[r2SCAN+rVV10] anti-CdI2-type Ta₂C(0001)/W(110) interface: W_sep = 5.92 J/m^2, interfacial work of adhesion (bounded above by 2γ of the metal) = 5.92 J/m^2, Young–Dupré contact angle = 59.1 °, equilibrium interfacial distance d0 = 2.41 angstrom
[r2SCAN meta-GGA] O₃TiV (#148), partner: Au(111): r2SCAN work of adhesion to Au(111) = 1.11 J/m^2, ratio of work of adhesion to work of cohesion for the interface with Au(111) (DFT-r2SCAN) = 0.64, interfacial energy with Au(111) (r2SCAN) = 1.30 J/m^2
[r2SCAN+rVV10] Re(0001) on C-ended W2C(110) (ζ-Fe2N structure): W_sep = 4.24 J/m^2, interfacial work of adhesion (bounded above by 2γ of the metal) = 4.24 J/m^2, Young–Dupré contact angle = 71.1 °, equilibrium interfacial distance d0 = 1.60 angstrom
[r2SCAN+rVV10 with HSE06 band edges] LiBr(100) [Fm3̄m]/CsPbBr₃(010) [Pnma] stack: valence band step from CsPbBr₃ to LiBr = -1.24 eV, conduction band step from CsPbBr₃ to LiBr = 3.23 eV
[r2SCAN with HSE06 band edges] NiSi₂–SiGe(001) interface: n-type Schottky barrier = 0.791 eV, p-type Schottky barrier = 0.244 eV
[GGA-PBEsol] HfIn₂Rh₂Ru (#99): V/N = 16.4 Å3/atom
[r2SCAN+rVV10 with HSE06 band edges] GaS(0001) [P6₃/mmc]/MoTe₂(0001) [P6₃/mmc] stack: valence band step from MoTe₂ to GaS = -0.976 eV, conduction band step from MoTe₂ to GaS = 0.0927 eV
[r2SCAN+rVV10 with HSE06 band edges] MgBr₂(0001) [P3̄m1] contacted by SiTe₂(0001) [P3̄m1] (remark: this method failed a lab check: a barrier's change between two metals on one substrate): n-type Schottky barrier = 2.66 eV, p-type Schottky barrier = 2.80 eV